Simulation summary

amorphous In-Ga-Zn oxide (In:Ga:Zn = 3:1:2), O atom (bonded to 3 In and 1 Ga; 3.87 Å from the defect) at an O vacancy (charge +2; the missing O was bonded to 2 In, 1 Ga and 1 Zn; nearest metals In at 2.0 Å, Ga at 2.1 Å, In at 2.6 Å, Zn at 2.8 Å and Zn at 3.2 Å)
functional: LAK on r2SCAN geometries
remark: such values missed their lab check; a learned potential made the glass; includes a lasting rearrangement of the glass; the sign means little, as η is near 1
quadrupole coupling C_Q of ¹⁷O: 2.97 MHz

a-In-Zn-O (cation ratio In:Zn = 1:3), O atom (bonded to 2 In and 2 Zn; 2.71 Å from the defect) at an O vacancy holding two H (charge +2; as one H on metal and a hydroxyl; the missing O was bonded to 3 In and 1 Zn; nearest metals Zn at 1.7 Å, In at 2.0 Å, In at 2.6 Å, In at 3.0 Å and In at 3.6 Å)
functional: LAK on r2SCAN geometries
remark: such values missed their lab check; a learned potential made the glass
quadrupole coupling C_Q of ¹⁷O: -2.84 MHz

amorphous InGaZnO4 (cooled at 3 K/ps), O atom (bonded to 2 In, 1 Ga and 1 Zn; to 1 In, 1 Ga and 1 Zn without the defect; 3.33 Å from the defect) at interstitial H (charge -1; as a hydroxyl; nearest metals Ga at 2.4 Å, Zn at 2.4 Å, In at 2.5 Å, In at 2.8 Å and Ga at 3.3 Å)
functional: LAK on r2SCAN geometries
remark: such values missed their lab check; a learned potential made the glass; it may ionize in a larger cell; metals trap two of the electrons, and in HSE06 such forms are almost never as stable as charge +1; includes a lasting rearrangement of the glass
quadrupole coupling C_Q of ¹⁷O: -2.35 MHz

a-Ga-Zn-O (cation ratio Ga:Zn = 1:1), O atom (neighbours Ga at 1.87 Å (which has 4 O), Ga at 1.88 Å (4 O), Ga at 2.03 Å (3 O); 2.61 Å from the defect) at an O vacancy holding one H (charge -1; as H on metal; the missing O was bonded to 2 Ga and 1 Zn; nearest metals Ga at 1.7 Å, Ga at 2.0 Å, Zn at 2.2 Å, Ga at 3.6 Å and Ga at 3.6 Å)
functional: r2SCAN meta-GGA
remark: such values missed their lab check; a learned potential made the glass; metals trap two of the electrons
quadrupole coupling C_Q of ¹⁷O: 5.26 MHz
field-gradient asymmetry η: 0.27

amorphous phase of In-Ga-Zn-O with 1:2:1 cation stoichiometry, O atom (bonded to 2 In, 1 Ga and 1 Zn at 1.99 to 2.23 Å), non-defective cell, melt-quench realization 5
functional: r2SCAN meta-GGA
remark: such values missed their lab check; a learned potential made the glass
quadrupole coupling C_Q of ¹⁷O: 4.97 MHz
field-gradient asymmetry η: 0.48

a-Ga-Zn-O (cation ratio Ga:Zn = 1:5), O atom (bonded to 1 Ga and 3 Zn; to 1 Ga and 2 Zn without the defect; 3.11 Å from the defect) at interstitial H (charge -1; as a hydroxyl; nearest metals Zn at 2.3 Å, Zn at 2.4 Å, Zn at 2.6 Å, Ga at 2.6 Å and Zn at 2.6 Å)
functional: HSE06 on r2SCAN geometries
remark: such values missed their lab check; a learned potential made the glass; metals trap two of the electrons, and in HSE06 such forms are almost never as stable as charge +1; includes a lasting rearrangement of the glass
quadrupole coupling C_Q of ¹⁷O: -2.20 MHz

a-Ga-Zn-O (cation ratio Ga:Zn = 2:1), O atom (bonded to 3 Ga; 2.67 Å from the defect) at interstitial H (charge -1; as H on metal; nearest metals Zn at 1.6 Å, Ga at 1.9 Å, Ga at 2.9 Å, Ga at 2.9 Å and Ga at 3.0 Å)
functional: HSE06 on r2SCAN geometries
remark: such values missed their lab check; a learned potential made the glass; usually not the lowest form at this charge
quadrupole coupling C_Q of ¹⁷O: 5.51 MHz

a-In-Ga-O (cation ratio In:Ga = 1:2), O atom (bonded to 3 Ga; 2.72 Å from the defect) at interstitial H (charge -1; as a hydroxyl; nearest metals Ga at 2.4 Å, Ga at 2.4 Å, Ga at 2.5 Å, Ga at 2.7 Å and In at 2.9 Å)
functional: r2SCAN meta-GGA
remark: such values missed their lab check; a learned potential made the glass; metals trap two of the electrons, and in HSE06 such forms are almost never as stable as charge +1; includes a lasting rearrangement of the glass
quadrupole coupling C_Q of ¹⁷O: 6.06 MHz
field-gradient asymmetry η: 0.21

a-In-Zn-O (cation ratio In:Zn = 5:1), O atom (bonded to 3 In; 3.42 Å from the defect) at interstitial H (charge +1; as a hydroxyl; nearest metals In at 2.6 Å, In at 2.7 Å, In at 2.8 Å, In at 2.9 Å and In at 3.1 Å)
functional: HSE06 on r2SCAN geometries
remark: such values missed their lab check; a learned potential made the glass
quadrupole coupling C_Q of ¹⁷O: 6.39 MHz

a-In-Ga-O (cation ratio In:Ga = 1:5), O atom (bonded to 3 Ga at 1.88 to 1.92 Å), non-defective cell, melt-quench realization 6
functional: r2SCAN meta-GGA
remark: such values missed their lab check; a learned potential made the glass
quadrupole coupling C_Q of ¹⁷O: 6.51 MHz
field-gradient asymmetry η: 0.24

amorphous phase of In-Ga-Zn-O with 2:3:1 cation stoichiometry, O atom (bonded to 1 In and 2 Ga; 3.09 Å from the defect) at interstitial H (charge +1; as a hydroxyl; nearest metals Ga at 2.5 Å, In at 2.6 Å, Ga at 2.7 Å, In at 2.9 Å and Ga at 2.9 Å)
functional: LAK on r2SCAN geometries
remark: such values missed their lab check; a learned potential made the glass
quadrupole coupling C_Q of ¹⁷O: 5.24 MHz

amorphous phase of In-Ga-Zn-O with 2:1:3 cation stoichiometry, O atom (bonded to 2 In and 2 Zn at 1.98 to 2.23 Å), non-defective cell, melt-quench realization 3
functional: r2SCAN meta-GGA
remark: such values missed their lab check; a learned potential made the glass
quadrupole coupling C_Q of ¹⁷O: -2.54 MHz
field-gradient asymmetry η: 0.13

amorphous Ga-Zn oxide (Ga:Zn = 5:1), O atom (bonded to 3 Ga and 1 Zn at 1.90 to 2.13 Å), defect-free, quenched sample 7
functional: HSE06 on r2SCAN geometries
remark: such values missed their lab check; a learned potential made the glass; the sign means little, as η is near 1
quadrupole coupling C_Q of ¹⁷O: -2.40 MHz

amorphous phase of In-Ga-Zn-O with 1:1:2 cation stoichiometry, O atom (bonded to 1 In, 1 Ga and 2 Zn at 1.86 to 2.39 Å), non-defective cell, melt-quench realization 7
functional: HSE06 on r2SCAN geometries
remark: such values missed their lab check; a learned potential made the glass
quadrupole coupling C_Q of ¹⁷O: 2.73 MHz

amorphous phase of In-Ga-Zn-O with 1:3:6 cation stoichiometry, O atom (bonded to 1 Ga and 2 Zn; 3.71 Å from the defect) at interstitial H (charge -1; as a hydroxyl; nearest metals Zn at 2.3 Å, Zn at 2.5 Å, Ga at 2.6 Å, Ga at 2.6 Å and Zn at 2.7 Å)
functional: HSE06 on r2SCAN geometries
remark: such values missed their lab check; a learned potential made the glass; it may ionize in a larger cell; metals trap two of the electrons, and in HSE06 such forms are almost never as stable as charge +1
quadrupole coupling C_Q of ¹⁷O: 5.32 MHz

amorphous In-Ga-Zn oxide (In:Ga:Zn = 4:1:1), O atom (bonded to 4 In; 3.17 Å from the defect) at interstitial H (charge +1; as a hydroxyl; nearest metals In at 2.6 Å, In at 2.7 Å, In at 2.7 Å, In at 3.0 Å and In at 3.1 Å)
functional: LAK on r2SCAN geometries
remark: such values missed their lab check; a learned potential made the glass
quadrupole coupling C_Q of ¹⁷O: 3.04 MHz